DFT results

Q: What does LAK on r2SCAN geometries give for an O atom (bonded to 1 In and 3 Zn; 3.75 Å from the defect) at interstitial H (charge +1; as a hydroxyl; nearest metals Zn at 2.4 Å, Zn at 2.4 Å, Ga at 2.7 Å, In at 2.9 Å and Zn at 3.4 Å) in low-density amorphous structure of InGaZnO<sub>4</sub> at 4.75 grams per cubic centimetre (remark: such values missed their lab check; a learned potential made the glass)?
A: The ¹⁷O quadrupole coupling C_Q (eQV_zz/h) is -2.41 MHz.